{"compound": "CuGaSiO4", "space_group": "Cc, monoclinic", "system": "biaxial ε∥ = -1%, (001) plane", "method": "r2SCAN+D4", "energy relative to the unstrained structure [meV/atom]": 1.365, "average of the two in-plane principal stresses (tension taken as positive) [GPa]": -2.018}
{"compound": "SrPbTi2O6", "space_group": "Fm-3m, cubic", "system": "-0.75% [111] uniaxial strain", "method": "PET-OMAD-S (machine-learned potential)", "energy relative to the unstrained structure [meV/atom]": 0.526, "uniaxial stress (+ tensile, − compressive) [GPa]": -1.929}
{"compound": "diopside (calcium magnesium disilicate)", "space_group": "C2/c, monoclinic", "system": "+1.5% [010] uniaxial strain", "method": "GGA-PBE", "energy relative to the unstrained structure [meV/atom]": 1.013, "uniaxial stress (+ tensile, − compressive) [GPa]": 1.932}
{"compound": "alpha-lithium metaaluminate", "system": "biaxial ε∥ = +1%, (0001) plane", "method": "rigid-ion Morse (force field)", "energy relative to the unstrained structure [meV/atom]": 2.528, "average of the two in-plane principal stresses (tension taken as positive) [GPa]": 5.014}
{"compound": "titanium(IV) carbide", "space_group": "P6_3/mmc, hexagonal", "system": "biaxial ε∥ = +2%, (10-10) plane", "method": "GFN1-xTB (tight binding)", "energy relative to the unstrained structure [meV/atom]": 4.957, "average of the two in-plane principal stresses (tension taken as positive) [GPa]": 3.353}
{"compound": "SnGe2Si3N8", "space_group": "Pm", "system": "+1.2% biaxial strain in the (001) plane", "method": "GGA-PBEsol", "energy relative to the unstrained structure [meV/atom]": 3.079, "average of the two in-plane principal stresses (tension taken as positive) [GPa]": 3.561}
{"compound": "Co2Pd3Si10", "space_group": "I4/mmm, tetragonal", "system": "biaxial ε∥ = +1.6%, (001) plane", "method": "vdW-DF", "remark": "doubtful", "energy relative to the unstrained structure [meV/atom]": 2.044}
{"compound": "TiMoS2Se2", "space_group": "P3m1, trigonal", "system": "biaxial ε∥ = +4.5%, (0001) plane", "method": "rVV10", "energy relative to the unstrained structure [meV/atom]": 46.15, "average of the two in-plane principal stresses (tension taken as positive) [GPa]": 7.430}